Relaxed structures from a DFT study of InN (P63mc); wurtzite structure, in tension along [0001]

They can include metastable forms, forms that only their symmetry keeps from distorting, and reference structures, such as a clean host or a free molecule. Many lattices were held, and may come from another functional.

The crystal (InN), relaxed in r2SCAN with its tensile strain held at 1% and its other strains free:
{"group": "P6_3mc", "cell": {"a": 3.538, "c": 5.779}, "sites": [["In", "2b", "1/3", "2/3", 0.0002], ["N", "2b", "1/3", "2/3", 0.3768]]}

The crystal (InN), relaxed in r2SCAN with its tensile strain held at 2.5% and its other strains free:
{"group": "P6_3mc", "cell": {"a": 3.524, "c": 5.865}, "sites": [["In", "2b", "1/3", "2/3", 0.002], ["N", "2b", "1/3", "2/3", 0.375]]}

The crystal (InN), relaxed in r2SCAN with its tensile strain held at 5% and its other strains free:
{"group": "P6_3mc", "cell": {"a": 3.505, "c": 6.008}, "sites": [["In", "2b", "1/3", "2/3", 0.0043], ["N", "2b", "1/3", "2/3", 0.3727]]}

The crystal (InN), relaxed in r2SCAN with its tensile strain held at 7.5% and its other strains free:
{"group": "P6_3mc", "cell": {"a": 3.488, "c": 6.151}, "sites": [["In", "2b", "1/3", "2/3", 0.006], ["N", "2b", "1/3", "2/3", 0.371]]}

The crystal (InN), relaxed in r2SCAN with its tensile strain held at 10% and its other strains free:
{"group": "P6_3mc", "cell": {"a": 3.474, "c": 6.294}, "sites": [["In", "2b", "1/3", "2/3", 0.0069], ["N", "2b", "1/3", "2/3", 0.3701]]}

The crystal (InN), relaxed in r2SCAN with its tensile strain held at 12.5% and its other strains free:
{"group": "P6_3mc", "cell": {"a": 3.464, "c": 6.437}, "sites": [["In", "2b", "1/3", "2/3", 0.0069], ["N", "2b", "1/3", "2/3", 0.3701]]}

The crystal (InN), relaxed in r2SCAN with its tensile strain held at 15% and its other strains free:
{"group": "P6_3mc", "cell": {"a": 3.462, "c": 6.58}, "sites": [["In", "2b", "1/3", "2/3", 0.0052], ["N", "2b", "1/3", "2/3", 0.3718]]}

The crystal (InN), relaxed in r2SCAN with its tensile strain held at 20% and its other strains free:
{"group": "P6_3mc", "cell": {"a": 3.483, "c": 6.867}, "sites": [["In", "2b", "1/3", "2/3", 0.9945], ["N", "2b", "1/3", "2/3", 0.3825]]}

The crystal (InN), relaxed in r2SCAN with its tensile strain held at 18.75% and its other strains free:
{"group": "P6_3mc", "cell": {"a": 3.472, "c": 6.795}, "sites": [["In", "2b", "1/3", "2/3", 0.9987], ["N", "2b", "1/3", "2/3", 0.3783]]}

The crystal (InN), relaxed in r2SCAN with its tensile strain held at 18.12% and its other strains free:
{"group": "P6_3mc", "cell": {"a": 3.469, "c": 6.759}, "sites": [["In", "2b", "1/3", "2/3", 0], ["N", "2b", "1/3", "2/3", 0.377]]}

The crystal (InN), relaxed in r2SCAN with its tensile strain held at 16.34% and its other strains free:
{"group": "P6_3mc", "cell": {"a": 3.464, "c": 6.657}, "sites": [["In", "2b", "1/3", "2/3", 0.0032], ["N", "2b", "1/3", "2/3", 0.3738]]}

The crystal (InN), relaxed in r2SCAN with its tensile strain held at 16.93% and its other strains free:
{"group": "P6_3mc", "cell": {"a": 3.465, "c": 6.691}, "sites": [["In", "2b", "1/3", "2/3", 0.0024], ["N", "2b", "1/3", "2/3", 0.3746]]}

The crystal (InN), relaxed in r2SCAN with its tensile strain held at 17.5% and its other strains free:
{"group": "P6_3mc", "cell": {"a": 3.467, "c": 6.723}, "sites": [["In", "2b", "1/3", "2/3", 0.0013], ["N", "2b", "1/3", "2/3", 0.3757]]}

The crystal (InN), relaxed in PBEsol with its tensile strain held at 1% and its other strains free:
{"group": "P6_3mc", "cell": {"a": 3.526, "c": 5.769}, "sites": [["In", "2b", "1/3", "2/3", 0.0004], ["N", "2b", "1/3", "2/3", 0.3766]]}

The crystal (InN), relaxed in PBEsol with its tensile strain held at 2.5% and its other strains free:
{"group": "P6_3mc", "cell": {"a": 3.513, "c": 5.854}, "sites": [["In", "2b", "1/3", "2/3", 0.0022], ["N", "2b", "1/3", "2/3", 0.3748]]}

The crystal (InN), relaxed in PBEsol with its tensile strain held at 5% and its other strains free:
{"group": "P6_3mc", "cell": {"a": 3.492, "c": 5.997}, "sites": [["In", "2b", "1/3", "2/3", 0.0046], ["N", "2b", "1/3", "2/3", 0.3724]]}

The crystal (InN), relaxed in PBEsol with its tensile strain held at 7.5% and its other strains free:
{"group": "P6_3mc", "cell": {"a": 3.476, "c": 6.14}, "sites": [["In", "2b", "1/3", "2/3", 0.0064], ["N", "2b", "1/3", "2/3", 0.3706]]}

The crystal (InN), relaxed in PBEsol with its tensile strain held at 10% and its other strains free:
{"group": "P6_3mc", "cell": {"a": 3.462, "c": 6.283}, "sites": [["In", "2b", "1/3", "2/3", 0.0074], ["N", "2b", "1/3", "2/3", 0.3696]]}

The crystal (InN), relaxed in PBEsol with its tensile strain held at 12.5% and its other strains free:
{"group": "P6_3mc", "cell": {"a": 3.452, "c": 6.425}, "sites": [["In", "2b", "1/3", "2/3", 0.0075], ["N", "2b", "1/3", "2/3", 0.3695]]}

The crystal (InN), relaxed in PBEsol with its tensile strain held at 15% and its other strains free:
{"group": "P6_3mc", "cell": {"a": 3.449, "c": 6.568}, "sites": [["In", "2b", "1/3", "2/3", 0.006], ["N", "2b", "1/3", "2/3", 0.371]]}

The crystal (InN), relaxed in PBEsol with its tensile strain held at 20% and its other strains free:
{"group": "P6_3mc", "cell": {"a": 3.47, "c": 6.854}, "sites": [["In", "2b", "1/3", "2/3", 0.9956], ["N", "2b", "1/3", "2/3", 0.3814]]}

The crystal (InN), relaxed in PBEsol with its tensile strain held at 18.75% and its other strains free:
{"group": "P6_3mc", "cell": {"a": 3.459, "c": 6.782}, "sites": [["In", "2b", "1/3", "2/3", 0.9999], ["N", "2b", "1/3", "2/3", 0.3771]]}

The crystal (InN), relaxed in PBEsol with its tensile strain held at 18.12% and its other strains free:
{"group": "P6_3mc", "cell": {"a": 3.456, "c": 6.746}, "sites": [["In", "2b", "1/3", "2/3", 0.0012], ["N", "2b", "1/3", "2/3", 0.3758]]}

The crystal (InN), relaxed in PBEsol with its tensile strain held at 16.98% and its other strains free:
{"group": "P6_3mc", "cell": {"a": 3.452, "c": 6.681}, "sites": [["In", "2b", "1/3", "2/3", 0.0032], ["N", "2b", "1/3", "2/3", 0.3738]]}

The crystal (InN), relaxed in PBEsol with its tensile strain held at 17.5% and its other strains free:
{"group": "P6_3mc", "cell": {"a": 3.454, "c": 6.711}, "sites": [["In", "2b", "1/3", "2/3", 0.0023], ["N", "2b", "1/3", "2/3", 0.3747]]}

The crystal (InN), relaxed in PBEsol with its tensile strain held at 16.47% and its other strains free:
{"group": "P6_3mc", "cell": {"a": 3.45, "c": 6.652}, "sites": [["In", "2b", "1/3", "2/3", 0.0041], ["N", "2b", "1/3", "2/3", 0.3729]]}

The crystal (InN), relaxed in RPBE with its tensile strain held at 1% and its other strains free:
{"group": "P6_3mc", "cell": {"a": 3.601, "c": 5.894}, "sites": [["In", "2b", "1/3", "2/3", 0.0002], ["N", "2b", "1/3", "2/3", 0.3768]]}

The crystal (InN), relaxed in RPBE with its tensile strain held at 2.5% and its other strains free:
{"group": "P6_3mc", "cell": {"a": 3.589, "c": 5.981}, "sites": [["In", "2b", "1/3", "2/3", 0.0018], ["N", "2b", "1/3", "2/3", 0.3752]]}

The crystal (InN), relaxed in RPBE with its tensile strain held at 5% and its other strains free:
{"group": "P6_3mc", "cell": {"a": 3.572, "c": 6.127}, "sites": [["In", "2b", "1/3", "2/3", 0.0037], ["N", "2b", "1/3", "2/3", 0.3733]]}

The crystal (InN), relaxed in RPBE with its tensile strain held at 7.5% and its other strains free:
{"group": "P6_3mc", "cell": {"a": 3.558, "c": 6.273}, "sites": [["In", "2b", "1/3", "2/3", 0.0048], ["N", "2b", "1/3", "2/3", 0.3722]]}

The crystal (InN), relaxed in RPBE with its tensile strain held at 10% and its other strains free:
{"group": "P6_3mc", "cell": {"a": 3.547, "c": 6.419}, "sites": [["In", "2b", "1/3", "2/3", 0.0051], ["N", "2b", "1/3", "2/3", 0.3719]]}

The crystal (InN), relaxed in RPBE with its tensile strain held at 12.5% and its other strains free:
{"group": "P6_3mc", "cell": {"a": 3.542, "c": 6.565}, "sites": [["In", "2b", "1/3", "2/3", 0.0039], ["N", "2b", "1/3", "2/3", 0.3731]]}

The crystal (InN), relaxed in RPBE with its tensile strain held at 17.5% and its other strains free:
{"group": "P6_3mc", "cell": {"a": 3.555, "c": 6.857}, "sites": [["In", "2b", "1/3", "2/3", 0.9944], ["N", "2b", "1/3", "2/3", 0.3826]]}

The crystal (InN), relaxed in RPBE with its tensile strain held at 16.25% and its other strains free:
{"group": "P6_3mc", "cell": {"a": 3.548, "c": 6.784}, "sites": [["In", "2b", "1/3", "2/3", 0.998], ["N", "2b", "1/3", "2/3", 0.379]]}

The crystal (InN), relaxed in RPBE with its tensile strain held at 15.62% and its other strains free:
{"group": "P6_3mc", "cell": {"a": 3.546, "c": 6.747}, "sites": [["In", "2b", "1/3", "2/3", 0.9992], ["N", "2b", "1/3", "2/3", 0.3778]]}

The crystal (InN), relaxed in RPBE with its tensile strain held at 15% and its other strains free:
{"group": "P6_3mc", "cell": {"a": 3.544, "c": 6.711}, "sites": [["In", "2b", "1/3", "2/3", 0.0003], ["N", "2b", "1/3", "2/3", 0.3767]]}

The crystal (InN), relaxed in RPBE with its tensile strain held at 14.15% and its other strains free:
{"group": "P6_3mc", "cell": {"a": 3.543, "c": 6.661}, "sites": [["In", "2b", "1/3", "2/3", 0.0017], ["N", "2b", "1/3", "2/3", 0.3753]]}
